Computed values

Formula & Case & Method & Remark & Result \\
\hline
D022 TiAl3 & - & rev-vdW-DF2 & - & mean atomic volume 15.8 Å³/atom \\
a-InGaZnO4 model prepared by cooling at 3 K/ps & O atom (of a hydroxyl; neighbours Zn at 1.94 Å (which has 4 O), In at 2.11 Å (5 O); H at 0.990 Å; 0.99 Å from the defect) at interstitial H (charge +1; as a hydroxyl; nearest metals Zn at 2.5 Å, In at 2.6 Å, Ga at 2.9 Å, Zn at 2.9 Å and Zn at 3.1 Å) & LAK on r2SCAN geometries & such values missed their lab check; a learned potential made the glass; includes a lasting rearrangement of the glass & oxygen-17 quadrupolar coupling C_Q -4.72 MHz; quadrupolar asymmetry parameter ηQ 0.38 \\
bare Rh(111) & C atom (in C6H18N3Si; bonded to 3 H and N; C-N 1.45 Å) of reacted SiH(NMe2)3 (split into C6H18N3Si (on Rh) and H (on Rh)), coverage 1.01 per nm² & r2SCAN ΔSCF on r2SCAN+rVV10 geometries & not checked against measurements; other products may be lower; the hole is probably overscreened in this small cell & work-function-corrected C 1s BE shift (adsorbate-free surface Φ added) relative to C coordinated to 3 H and one N in tris(dimethylamino)silane (TDMAS) vapor -0.50 eV; final-state (screening) part of the C 1s shift (relative to C bonded to 3 H and N in gaseous SiH(NMe2)3, after adding the adsorbate-free surface's work function) -1.77 eV \\
a single Ru adatom on Cu(111) with Ge in a quarter of its top layer & - & r2SCAN+rVV10 & functionals disagree on its spin; the added element's arrangement is assumed & shortest distance to an Cu atom at the transition state of the lowest-barrier hop 2.38 angstrom; transition-state height above the clean surface's topmost atom, for the lowest-barrier hop 1.68 angstrom; Bader charge at the saddle point of the lowest-barrier hop 0.13 e; Hirshfeld spin moment (absolute value) of the diffusing adatom at the top of the lowest hopping barrier 2.51 Bohr magnetons \\